crystal; space group; case; functional; remark; result
carbon disulfide; #64; -; HSE06+D3; doubtful; electron effective mass m* 1.48 m0
Ca3TeO6; R-3; -; MACE-MPA-0 (machine-learned potential); -; "G_VRH 59.10 GPa; polycrystalline Young's modulus (Hill) 148.9 GPa; second-order elastic constant C11 201.9 GPa; second-order elastic constant C12 77.43 GPa; second-order elastic constant C13 50.35 GPa; second-order elastic constant C33 176.1 GPa"
titanium aluminum carbide 312; #194; -; LDA; -; D(E) averaged from about 0.4 eV below to about 0.4 eV above EF 0.336 states/eV per atom
SnAu2F8; #2; -; r2SCAN+D3(BJ); -; enthalpy of formation -1.7 eV atom⁻¹
C4H4N8; #14; -; rVV10; doubtful; hole conductivity effective mass (directional harmonic mean) 3.444 m0
NbCo2Ir; Fm-3m; -; TM; -; enthalpy of formation -0.1 eV atom⁻¹
Ag2TlNbO4; I-42m; -; PBEsol; -; "frequency of the lowest Γ-point optical mode (negative values denote imaginary frequencies) -35.87 1/cm; mean high-frequency relative permittivity 5.746; long-wavelength refractive index n∞ averaged over polarisation directions 2.397; ne − no -0.064"
Zr3O; #182; -; PBEsol; -; enthalpy of formation -1.5 eV atom⁻¹
LuFeSi; P4/nmm; -; HISS; -; volume per atom 16 Å³/atom
PtCo2PdNi4; Pmmm; -; PBEsol+SOC; -; "D(E) averaged from about 0.2 eV below to about 0.2 eV above EF 1.442 states/eV per atom; maximum local spin moment 1.771 μB; maximum magnitude of the site-projected orbital moment 0.105 μB"
Ga2BiO5; C2/c; -; PBEsol; -; enthalpy of formation -1.5 eV atom⁻¹
Zr3PtNiZnAl3; #174; -; LDA (VWN); -; D(E) averaged from about 0.2 eV below to about 0.2 eV above EF 0.439 states/eV per atom
Sn3Ge5S8; #8; ordered, space group Cm, 12% unlike pairs; HSE06; doubtful: it includes the strain energy of another functional's geometry; E_rel (reference: Cm ordering, 25% unlike pairs) -2.671 meV/atom
Ba6Bi3N2; #139; -; MACE-MPA-0 (machine-learned potential); -; bulk modulus B0 16 GPa
Mg2MnCl6; C2/m; spins ferromagnetic; r2SCAN+rVV10; doubtful; hole conductivity effective mass (directional harmonic mean) 1.519 m0
NbVO5; #129; -; PET-MAD-S 1.6 (machine-learned potential); -; frequency of the lowest Γ-point optical mode (negative values denote imaginary frequencies) -48.04 1/cm